Simulation summary

| Crystal | Symmetry | Case | Theory | Remark | Result |
|---|---|---|---|---|---|
| α-cristobalite SiO2(101) with 4.9 single silanols per nm² | - | band of the antisymmetric Hf-O stretch of O bonded to C and Hf (one mode per cell) at the reacting site after the step O-H* + Hf(OEt)4 → O-Hf(OEt)3* + EtOH, 1.6 nm² cell | rev-vdW-DF2 | the product may have lower forms | mean length of the stretching bonds 1.929 Å |
| gaseous GeH2(py) | - | name: dihydrido(pyridine)germanium | binary-encounter-Bethe (BEB) theory on G0W0 levels//ωB97X-D3(BJ) | not checked against measurements | electron-impact ionization rate coefficient (Maxwellian electrons, kT = 2 eV) 1.3e-15 m³/s; electron-impact ionization rate coefficient (Maxwellian electrons, kT = 3 eV) 7.3e-15 m³/s; electron-impact ionization rate coefficient (Maxwellian electrons, kT = 5 eV) 3.6e-14 m³/s; electron-impact ionization rate coefficient (Maxwellian electrons, kT = 10 eV) 1.5e-13 m³/s |
| InGaZnO$_4$ (indium gallium zinc oxide) | P2/m | F at an interstitial site complexed with Zn-site Li, ordered-cation model, N↑ − N↓ equivalent to 1 μB at q = -1 and 0 μB at q = -2 | r2SCAN + one-dimensional multiphonon theory with HSE06 coupling | the pair isn't bound at some charges; such values missed their lab check badly, and real capture can be far faster | direct multiphonon capture cross-section at 300 K (electron capture at charge -1) 3.9e-17 cm² |
| hydroxylated anatase TiO$_2$ (001) facet with 4.7 singly coordinated OH groups per nm² | - | Si atom (in H2ISi; bonded to 2 H and I, and to O of the surface) of reacted SiH2I2 (split into H2ISi (on O) and I (on Ti)), 0.78 nm⁻² coverage | PBEsol ΔSCF on r2SCAN+rVV10 geometries | its lab check passed, but had no case like this; the real surface's full reconstruction is left out; other products may be lower | core-level Si 2p3/2 binding energy (from the vacuum level of the adsorbate-free surface, calibrated to one measured line) 106.62 eV |
| CoAl | Pm-3m | antisite disorder, long-range order parameter 0.00, where 1 is ordered and 0 random, begun with parallel moments, atoms at rest, averaged over directions | r2SCAN + Kubo-Greenwood on PBEsol geometries | not checked against measurements; the lattice partly rebuilt itself on relaxing; a cell changed shape, which a film might not allow; this functional tends to overestimate metals' moments | residual resistivity of one spin channel alone (spin parallel to the starting moments) 170 μΩ cm; residual resistivity of one spin channel alone (spin antiparallel to the starting moments) 620 μΩ cm |
| zincblende SiGe | - | Si-site Au, an ordered alloy, charge +1, spin 1, about C1 symmetry, nucleus: Si with 4 Ge at 2.38 to 2.40 Å, 3.99 Å from the atom with the most spin | DD-PBE0 on HSE06 geometries | the ground state is unsure; the isotropic part lacks core polarization | isotropic ²⁹Si hyperfine coupling a -4.42 MHz; axial ²⁹Si hyperfine coupling b (A∥ = a + 2b) -2.21 MHz |
| alpha-Al$_2$O$_3$ | - | migration of the Co interstitial, path: the lowest for long-range travel along one line, charge +3 | HSE06 | a change of spin could lower the barrier; not checked against measurements | migration barrier 2.60 eV; migration volume (positive if pressure raises the barrier) 5.8 Å³ |
| 6-atom Zn cluster on the unpassivated (001) surface of β-Mo$_2$N-type tetragonal W$_2$N | - | most stable configuration found, no reaction with the surface | RPBE | the same calculation in r2SCAN+rVV10 missed its lab check; the surface is metastable, as it has a lower form | binding energy per atom against isolated adatoms (positive if bound) 0.05 eV; energy to detach one atom as an isolated adatom -0.12 eV; energy per atom relative to the bulk metal -0.39 eV; binding energy per atom against free atoms (positive if bound) 1.13 eV; energy to split into adsorbed clusters of 4 and 2 atoms 0.60 eV; energy to split into adsorbed clusters of 3 and 3 atoms 0.59 eV |
| amorphous In-Zn oxide (In:Zn = 1:5) | - | O atom (neighbours Zn at 1.97 Å (which has 4 O), In at 2.07 Å (5 O), Zn at 2.08 Å (5 O)), defect-free, quenched sample 6, 1 eV broadening, energy scale calibrated to ZnO's measured peak | r2SCAN with half a core hole | not checked against measurements; a learned potential made the glass | peak cross-section of the O K-edge absorption (1st of 5 peaks) 0.92 Mb; peak cross-section of the O K-edge absorption (2nd of 5 peaks) 0.89 Mb; peak cross-section of the O K-edge absorption (3rd of 5 peaks) 0.92 Mb; peak cross-section of the O K-edge absorption (4th of 5 peaks) 0.86 Mb; peak cross-section of the O K-edge absorption (5th of 5 peaks) 0.40 Mb |
| O vacancy holding one H in amorphous In-Al oxide (In:Al = 2:1) | - | total charge +1, r(H–Al) = 1.77 Å, r(H–In) = 1.77 Å, r(H···O) = 2.31 Å to the nearest O | r2SCAN | a learned potential made the glass; this method's wavenumbers just missed their lab check | highest harmonic wavenumber of H 1860 cm-1; Bader charge of H -0.56 e |
| initially bare diamond(100), with symmetric dimers (2×1), after adsorbing 11.9 Cl per nm² | - | removal of one surface atom as CCl(g), 1.01 nm² cell | rev-vdW-DF2//r2SCAN+rVV10 | not checked against measurements; an upper bound; r2SCAN+rVV10's magnetism here may be an artefact | removal energy (at the easiest site found, with any ligands taken from the surface) 6.68 eV |
| Ge(100)-(2×1), with one OH and one H on each dimer, and every OH on the same side of the row | - | etch step (*Ge)2(*GeH)Ge(OH) + HCl(g) → (*Ge)(*GeH)GeCl(OH) + *GeH (HCl breaking the Ge-Ge back bond), at the Ge that starts bonded to O at 1.80, Ge at 2.44, Ge at 2.45 and Ge at 2.52 Å, whose 2.45 Å bond breaks, 1.28 nm² cell | r2SCAN+rVV10 | a proton is already shared or passed in the adsorbed state; the saddle covers only a later part of the step | zero-point correction to the activation barrier (from the adsorbed state) -0.20 eV |